Within PBEsol on r2SCAN+rVV10 geometries, rutile TiO₂ codoped with 1 Zn_Ti and 2 Ta_Ti per 8 f.u. (lowest-energy config. found, stress = 0, s.g. Imm2, ideal-rutile axes a ≤ b) (remark: not checked against measurements) is found to have an average Born effective charge of Ta along the a axis of 7.81 e, an average Ta Born charge Z* parallel to b of 7.81 e, a mean Born effective charge Z*cc of Ta of 7.64 e, an average Born effective charge of Ti along the a axis of 5.96 e, an average Ti Born charge Z* parallel to b of 5.96 e and a mean Born effective charge Z*cc of Ti of 7.25 e.
rutile TiO2 with 1 Al for Ti and 1 Ta for Ti in 8 formula units (lowest arrangement found, (110) film at +2% biaxial strain, space group P1, the ideal rutile cell's axes a ≤ b) was studied in PBEsol on r2SCAN+rVV10 geometries (remark: not checked against measurements; for one orientation of the dopants), where its average Born effective charge of Ta along the a axis equals 7.09 e, its average Ta Born charge Z* parallel to b equals 7.16 e, its mean Born effective charge Z*cc of Ta equals 8.51 e, its average Born effective charge of O along the a axis equals -2.86 e, its average O Born charge Z* parallel to b equals -2.86 e and its mean Born effective charge Z*cc of O equals -3.37 e.